Simulation summary

We ran HSE on tungsten on the zinc site with added hydrogen near the interface of a-Al2O3 on a-InGaZn4O7 (z = 6.9 Å into amorphous InGaZn4O7, with z = 0 at interface 1) (remark: one site in one model; one charge is only metastable; the glass itself may hold the carrier; a lower state of another sort isn't counted; not checked against measurements) and found that its Fermi level above the amorphous InGaZn4O7 VBM at which charge states +4 and +3 have equal formation energy is 2.68 eV.
We ran HSE on N on O's site near the interface of amorphous HfO2 on amorphous InGaZn4O7 (1.7 Å into the amorphous HfO2 from interface 2, at a site bonded to 3 Hf) (remark: one site in one model; a metastable level; includes a wider rearrangement of the stack; this method missed its lab check) and found that its Fermi level above the amorphous InGaZn4O7 VBM at which charge states 0 and -1 have equal formation energy is 1.83 eV, its depth of the (0/-1) defect level below the conduction band edge of amorphous InGaZn4O7 is 0.64 eV, its Fermi level above the amorphous HfO2 VBM at which charge states 0 and -1 have equal formation energy is 1.80 eV and its depth of the (0/-1) defect level below the conduction band edge of amorphous HfO2 is 3.75 eV.